Simulation summary

Y<sub>3</sub>Rh<sub>2</sub>Zn<sub>9</sub> in Immm by r2SCAN -> states at the Fermi level per eV per atom of its element (Y 4d) 1.13, states at the Fermi level per eV per atom of its element (Rh 4d) 0.53, states at the Fermi level per eV per atom of its element (Zn 3d) 0.013
Ca<sub>5</sub>PdIn<sub>4</sub> in P4/mmm by r2SCAN -> states at the Fermi level per eV per atom of its element (Ca 3d) 0.34, states at the Fermi level per eV per atom of its element (Pd 4d) 0.11, states at the Fermi level per eV per atom of its element (In 5s) 0.051, states at the Fermi level per eV per atom of its element (In 5p) 0.49
WNi<sub>9</sub>Sn<sub>2</sub> in P4/mmm by r2SCAN -> states at the Fermi level per eV per atom of its element (W 5d) 2.05, states at the Fermi level per eV per atom of its element (Ni 3d) 0.80, states at the Fermi level per eV per atom of its element (Sn 5s) 0.015, states at the Fermi level per eV per atom of its element (Sn 5p) 0.50
Y12Fe6Bi in Im-3 by r2SCAN -> states at the Fermi level per eV per atom of its element (Y 4d) 0.88, states at the Fermi level per eV per atom of its element (Fe 3d) 0.74, states at the Fermi level per eV per atom of its element (Bi 6s) 0.024, states at the Fermi level per eV per atom of its element (Bi 6p) 0.23